DFT results

r2SCAN meta-GGA run on NiAgCu2 (100) surface [I4/mmm, #139], 5.6 Å slab finished: surface energy = 1.65 J/m2
r2SCAN meta-GGA run on Ca3Mg4Sc (110) surface [P4/mmm, #123], 5.3 Å slab finished: surface energy = 0.68 J/m2
MACE-MPA-0 (machine-learned potential) run on Ag5Cu4 [I4/mmm], (110) surface, 8.0 Å film finished: surface energy = 0.95 J/m2
r2SCAN+D3(BJ)-ATM run on RhPt3In [Cmcm], (001) surface, 5.9 Å film finished: surface energy = 2.08 J/m2
PET-MAD-S 1.6 (machine-learned potential) run on Pd2AgSb (110) surface [Fm-3m, #225], 6.8 Å slab finished: surface energy = 0.91 J/m2
MACE-MPA-0 (machine-learned potential) run on YScO4 (010) surface [Cm, #8], 5.3 Å slab finished: surface energy = 1.16 J/m2
BLYP+U run on Rb2NiS2 [Immm], (010) surface, 10.7 Å film (remark: doubtful: it includes the strain energy of another functional's geometry) finished: surface energy = 0.55 J/m2
r2SCAN meta-GGA run on Fe3Sn (10-10) surface [P63/mmc, #194], 4.6 Å slab (remark: doubtful: it includes the strain energy of another functional's geometry) finished: surface energy = 1.07 J/m2